Simulation summary

thermal ALD of Mo3Si on Si-terminated Mo3Si(110) from MoH2Cp2, then Si2Cl6, then H2 (doses: 10 Pa for 2 s then 100 Pa for 10 s then 100 Pa for 10 s, with 5 s purges) was studied in a mean-field microkinetic model on RPBE//rev-vdW-DF2 (worse than guessing on published processes) (remark: this model missed its lab check; growth from the precursor alone may be false; the model has no sink for the precursor's carbon, so any that stays limits growth; no growth of Mo3Si, with solid Mo2C favoured; that may be false, as this functional puts deposition too far uphill), where its net Mo growth per cycle (400 °C) equals 0.00 atoms/nm² and its net Si growth per cycle (400 °C) equals 0.00 atoms/nm².

SiHCl2(ads) → SiCl2(ads) + H(ads) on C54-TiSi2(131) (Si/Ti termination, a < b < c) was studied in r2SCAN+rVV10//rev-vdW-DF2 (remark: the same calculation in rev-vdW-DF2 missed its lab check; the barrier may be too low, as DFT didn't follow the whole path), where its activation barrier from the adsorbed reactant equals 0.72 eV.

oxygen vacancy (V_O) close to the interface between amorphous SiO2 and amorphous InGaZnO4 (site with 2 In and 1 Si neighbors in amorphous SiO2, 0.1 Å away from interface 2) was studied in DFT-HSE06 (remark: one site in one model; shallow levels aren't counted; a nearby site is lower; a lower state of another sort isn't counted), where its stable charge with the Fermi level at the VBM of amorphous InGaZnO4 equals 2 e and its stable charge with the Fermi level at the CBM of amorphous InGaZnO4 equals 0.00 e.

Within DFT-r2SCAN, Ru2YSi2 (space group I4/mmm) (r²SCAN geometry) is found to have a product ρλ of resistivity and mean free path (constant mean free path, along a) of 16.2 ×10⁻¹⁶ Ω m², a product ρλ of resistivity and mean free path (constant mean free path, along c) of 9.96 ×10⁻¹⁶ Ω m² and a product ρλ of resistivity and mean free path (constant mean free path, from the conductivity's mean over directions) of 13.4 ×10⁻¹⁶ Ω m².